Calculated properties

r2SCAN gives W_{Mo} in CoRuMo2Ta4 in R-3m (1 in 8) a near-Fermi-level density of states (DOS, window half-width ≈ 0.4 eV) of 0.400 states/eV per atom, a spin polarization P close to the Fermi level of 25.87 %, a cell spin magnetic moment of 5.067 μB and a max. atomic spin moment ms of 1.543 μB.
OFR2 gives PbSnRu2O6 in R3 a near-Fermi-level density of states (DOS, window half-width ≈ 0.4 eV) of 0.537 states/eV per atom, a spin polarization P close to the Fermi level of -45.72 % and a max. atomic spin moment ms of 0.772 μB.
LDA predicts that V_{In}^0 in InAg5Ca in I-4m2 (28-atom cell) has a near-Fermi-level density of states (DOS, window half-width ≈ 0.4 eV) of 0.350 states/eV per atom.
LDA predicts that ZnRhY in P31m has a near-Fermi-level density of states (DOS, window half-width ≈ 0.4 eV) of 0.512 states/eV per atom.